First-principles data

NaYBr4 (space group I41/a) by optB86b-vdW -> calculated bandgap 3.44 eV
tetragonal cesium sodium manganese bromide Cs2NaMnBr6 (space group I4/mmm, no. 139) by r2SCAN+U+rVV10 -> crystal density 4.27 g/cm^3, ΔE vs. competing phases 30 meV per atom, Fermi-level density of states 0.10 per eV per atom
rhombohedral intermetallic Y2Ni17 (space group R-3m, no. 166), double counting: fixed, kelvin: 600 by PBEsol+DMFT at 600 K with a fixed double counting -> DMFT magnetic-ion character of the band-edge states (lesser of the two edge values, 0 if there is no gap or a broad band defines it) 0.0 %
hexagonal lithium yttrium selenide LiYSe2 (space group P63mc, no. 186) by r2SCAN+rVV10 -> crystal density 4.21 g/cm^3, atomization energy per atom 4.77 eV per atom
rhombohedral lithium mercury oxide Li2HgO2 (space group R-3, no. 148) by r²SCAN -> ΔE_f -1.37 eV per atom
monoclinic Na2Ti5O8N2 (space group Cm, no. 8) by r2SCAN+rVV10 -> mean atomic volume 12.1 Å³/atom
MgInF3 (space group R-3) by r²SCAN -> r2SCAN high-frequency relative permittivity 3.54
hexagonal tantalum beryllium boride Ta3BeB5 (space group P-62m, no. 189) by r²SCAN -> mean atomic volume 9.3 Å³/atom
NaCrO3 (space group Pnma) by r2SCAN+U -> crystal density 4.13 g/cm^3, ΔE vs. competing phases 263 meV per atom
Mg4ZnSnSb2 (space group R3m) by vdW-DF-cx -> crystal density 4.33 g/cm^3, ΔE vs. competing phases 73 meV per atom, Fermi-level density of states 0.14 per eV per atom
Ti5As3 (space group P63/mcm) by PBE -> mean atomic volume 16.0 Å³/atom
Fe2SiSe4 (space group P-42m) by r²SCAN -> mean atomic volume 23.4 Å³/atom
rhombohedral nickel lead arsenide Ni3Pb2As2 (space group R-3m, no. 166) by r²SCAN -> calculated bandgap 0.00 eV
hexagonal intermetallic HfPd3 (space group P63/mmc, no. 194) by PBE -> mean atomic volume 16.2 Å³/atom
NiCrO(PO4) (space group C2/c) by r2SCAN+U -> ΔE_f -2.20 eV per atom
Mg2Mn4Fe5Ge9 (space group Cmm2) by a learned potential, on a structure that the potential relaxed and DFT didn't -> V_MLIP (MLIP-relaxed geometry, not DFT-relaxed) 14.01 Å³/atom, MLFF formation energy E_form of the MLFF-optimised structure without DFT re-optimisation -0.108 eV per atom, ML-potential decomposition energy (negative if stable, structure relaxed by the potential and not by DFT) 47 meV per atom